Simulation summary

Compound, Symmetry, System, Theory, Remark, Result
SiSn, P-3m1, -, PBE0, doubtful, calculated smallest direct gap 1.534 eV
orthorhombic Ga7P3As3Sb, "Imm2, #44", -, r2SCAN, -, calculated smallest direct gap 0.966 eV
triclinic ZnGa2SSe3, "P1, #1", -, TASK, -, calculated smallest direct gap 3.023 eV
monoclinic C8H8N2O2, "C2/c, #15", at 3 GPa, PBEsol+D3(BJ), -, calculated smallest direct gap 2.525 eV
CsMg2Cd2As3, Pmmm, on the lattice of CsMg2Zn2As3, HSE06, -, calculated smallest direct gap 1.141 eV
monoclinic NaTaI6, "C2/m, #12", +2% biaxial strain in the (010) plane, r2SCANh, -, calculated smallest direct gap 1.855 eV
orthorhombic BaGa2B2O7, "Cmcm, #63", -4.5% biaxial strain in the (001) plane, r2SCAN, -, calculated smallest direct gap 4.879 eV
monoclinic Ga2Al2NAs3, "Cm, #8", on the lattice of Ga2Al2NP3, HSE06, -, calculated smallest direct gap 0.342 eV
Bi2SiN2O2, P-3m1, -, SCAN, -, calculated smallest direct gap 1.450 eV
LaBi4ScO9, Cm, -, HSE06, -, calculated smallest direct gap 3.045 eV
rhombohedral BaCdS2O8, "R-3, #148", on the lattice of BaMnS2O8, HSE06, -, calculated smallest direct gap 6.889 eV
triclinic C9H8BrNO, "P-1, #2", -, HSE06+D3(BJ), -, calculated smallest direct gap 4.004 eV; directional harmonic mean hole mass ⟨1/m_h*⟩⁻¹ 3.104 m0